Computed values

At the transition-state theory on ωB97M-V//r2SCAN+rVV10 level, the reaction [C2H3O2]* + HfCp2Me2 → Me* + [C2H3O2]Hf(C5H5)2Me* (HfCp2Me2 = bis(cyclopentadienyl)dimethylhafnium) at a full inhibitor layer of acetic acid (bound by AcOH + OH* → C2H3O2* + H2O; 6.7 per nm²) on amorphous HfO2 with 6.7 OH/nm² (1.19 nm² slab cell, gas phase at 10 Pa) (remark: not checked against measurements; from a constrained structure, not a true saddle; one patch of a glass that a learned potential made; with estimated vibrations) shows a Arrhenius activation energy of the reaction from the adsorbed state (250 °C) of 1.85 eV, a log10 of the rate constant of the reaction from the adsorbed state in s⁻¹ (250 °C) of -6.6, a log10 of the reverse rate constant in s⁻¹ (250 °C) of 11.8 and a log10 of the forward rate per site in s⁻¹, ignoring the reverse reaction (250 °C) of -12.2.

At the transition-state theory on r2SCAN+rVV10 level, the reaction SiHCl3 → SiHCl2* + Cl* (opening one of the surface's Si-O bonds) on dried a-SiO2 substrate with strained Si exposed at the surface and free OH at 1.4 groups/nm² (1.45 nm² slab cell, gas phase at 10 Pa) (remark: this method missed its lab check on sticking probabilities; one patch of a glass that a learned potential made; the slab has a lower form) shows a Arrhenius activation energy of the reaction from the adsorbed state (250 °C) of 0.34 eV, a log10 of the prefactor of the reaction from the adsorbed state in s⁻¹ (250 °C) of 11.5, a log10 of the rate constant of the reaction from the adsorbed state in s⁻¹ (250 °C) of 8.3, a log10 of the reverse rate constant in s⁻¹ (250 °C) of 1.3 and a log10 of the forward rate per site in s⁻¹, ignoring the reverse reaction (250 °C) of 1.0.

At the transition-state theory on optB88-vdW//r2SCAN+rVV10 level, the reaction HfCp(NMe2)3 → C11H22HfN3* + H* (by C-H scission; HfCp(NMe2)3 = (cyclopentadienyl)tris(dimethylamido)hafnium) at a full inhibitor layer of methanesulfonic acid (bound by MeSO3H → CH3SO3* + ½ H2; 5.7 per nm²), less one molecule per cell, on bare Ru(0001) (1.57 nm² cell, gas at 10 Pa) (remark: not checked against measurements; the inhibitors move aside, over an unknown barrier; with estimated vibrations) shows a Arrhenius activation energy of the reaction from the adsorbed state (250 °C) of 0.82 eV, a log10 of the rate constant of the reaction from the adsorbed state in s⁻¹ (250 °C) of 0.4 and a log10 of the reaction probability per collision (250 °C) of -11.4.

According to transition-state theory on ωB97M-V//r2SCAN+rVV10, the reaction [C4H9O3P]H* + HfCl4 → [C4H9O3P]HfCl3* + HCl at a full inhibitor layer of butylphosphonic acid (bound by BuPO3H2 + OH* → PC4H10O3* + H2O; 5.4 per nm²) on amorphous Al2O3 with 7.2 OH/nm² (1.11 nm² slab cell, gas phase at 10 Pa) (remark: not checked against measurements; from a constrained structure, not a true saddle; one patch of a glass that a learned potential made; the reference layer relaxed to a lower form; the slab has a lower form; the top may be a constrained point on the way into the layer; with estimated vibrations) has a Arrhenius activation energy of the reaction from the adsorbed state (250 °C) of 0.75 eV, a log10 of the rate constant of the reaction from the adsorbed state in s⁻¹ (250 °C) of 5.3 and a log10 of the reaction probability per collision (250 °C) of -7.7.

At the transition-state theory on rev-vdW-DF2//r2SCAN+rVV10 level, the reaction OctSH → C8H17S* + H* (by S-H scission; OctSH = 1-octanethiol) on W (110), bare (1.48 nm² slab cell, gas phase at 10 Pa) (remark: this method missed its lab check on sticking probabilities; crowded by its periodic images) shows a Arrhenius activation energy of the reaction from the adsorbed state (250 °C) of 0.23 eV, a log10 of the rate constant of the reaction from the adsorbed state in s⁻¹ (250 °C) of 10.5, a log10 of the reverse rate constant in s⁻¹ (250 °C) of -3.7 and a log10 of the reaction probability per collision (250 °C) of 0.0.

According to transition-state theory on r2SCAN+rVV10, the reaction Ru(dmbd)(CO)3 → Ru(dmbd)(CO)2* + CO (Ru(dmbd)(CO)3 = tricarbonyl(2,3-dimethylbutadiene)ruthenium) on amorphous Si3N4 with 4.3 NH2 and 4.3 NH per nm² (1.16 nm² cell, gas at 10 Pa) (remark: this method missed its lab check on sticking probabilities; its edge-sharing tetrahedra may be unusually reactive; one patch of a glass that a learned potential made; the slab has a lower form) has a Arrhenius activation energy of the reaction from the adsorbed state (250 °C) of 1.75 eV, a log10 of the prefactor of the reaction from the adsorbed state in s⁻¹ (250 °C) of 13.6, a log10 of the rate constant of the reaction from the adsorbed state in s⁻¹ (250 °C) of -3.2, a log10 of the reverse rate constant in s⁻¹ (250 °C) of 4.1 and a log10 of the reaction probability per collision (250 °C) of -14.6.

According to transition-state theory on r2SCAN+rVV10, the reaction HfCl4 → HfCl3* + Cl* at a full inhibitor layer of aniline (bound by aniline → C6H6N* + ½ H2; 3.9 per nm²), less one molecule per cell, on Cu (100), bare (1.01 nm² slab cell, gas phase at 10 Pa) (remark: not checked against measurements; with estimated vibrations) has a Arrhenius activation energy of the reaction from the adsorbed state (250 °C) of 0.73 eV, a log10 of the prefactor of the reaction from the adsorbed state in s⁻¹ (250 °C) of 13.1, a log10 of the rate constant of the reaction from the adsorbed state in s⁻¹ (250 °C) of 6.1, a log10 of the reverse rate constant in s⁻¹ (250 °C) of 11.2 and a log10 of the forward rate per site in s⁻¹, ignoring the reverse reaction (250 °C) of 4.1.

At the transition-state theory on r2SCAN+rVV10 level, the reaction [C2F3O2]* + MoO2Cl2 → Cl* + [C2F3O2]MoO2Cl* at a full inhibitor layer of CF3COOH (bound by CF3COOH → C2O2F3* + ½ H2; 5.6 per nm²) on bare TiN(100) surface (1.78 nm² slab cell, gas phase at 10 Pa) (remark: not checked against measurements; from a constrained structure, not a true saddle; with estimated vibrations) shows a Arrhenius activation energy of the reaction from the adsorbed state (400 °C) of 3.20 eV, a log10 of the prefactor of the reaction from the adsorbed state in s⁻¹ (400 °C) of 10.5, a log10 of the rate constant of the reaction from the adsorbed state in s⁻¹ (400 °C) of -13.4 and a log10 of the reaction probability per collision (400 °C) of -28.7.

According to transition-state theory on r2SCAN+rVV10, the reaction O-H* + MoOF4 → O-MoOF3* + HF on hydroxylated monoclinic ZrO2(-111), with 4.5 bridging OH per nm² (1.33 nm² cell, gas at 10 Pa) (remark: this method missed its lab check on sticking probabilities; a lower path may exist; includes a rearrangement of the surface) has a Arrhenius activation energy of the reaction from the adsorbed state (250 °C) of 0.76 eV, a log10 of the prefactor of the reaction from the adsorbed state in s⁻¹ (250 °C) of 12.9 and a log10 of the rate constant of the reaction from the adsorbed state in s⁻¹ (250 °C) of 5.6.

According to transition-state theory on rev-vdW-DF2//r2SCAN+rVV10, the reaction N-H* + MoCl5 → N-MoCl4* + HCl on AlN(0001) with 0.75 ML NH2 + 0.25 ML NH3 on the surface Al atoms (1.00 nm² slab cell, gas phase at 10 Pa) (remark: this method missed its lab check on sticking probabilities; a lower path may exist; a proton moves first, over the path's highest saddle; includes a surface proton's move; other bonds change too; the polar slab has an unscreened field) has a Arrhenius activation energy of the reaction from the adsorbed state (250 °C) of 0.48 eV and a log10 of the rate constant of the reaction from the adsorbed state in s⁻¹ (250 °C) of 8.9.

At the transition-state theory on optB88-vdW//r2SCAN+rVV10 level, the reaction C6H6N* + H2 → aniline + H* at a full inhibitor layer of aniline (bound by aniline → C6H6N* + ½ H2; 2.6 per nm²) on bare Mo(110) (1.54 nm² cell, gas at 10 Pa) (remark: r2SCAN+rVV10 missed its lab check on layers' densities and losses; a higher saddle may lie on the way) shows a Arrhenius activation energy of the reaction from the adsorbed state (250 °C) of 1.26 eV, a log10 of the rate constant of the reaction from the adsorbed state in s⁻¹ (250 °C) of -2.5, a log10 of the reverse rate constant in s⁻¹ (250 °C) of 2.5 and a log10 of the reaction probability per collision (250 °C) of -17.7.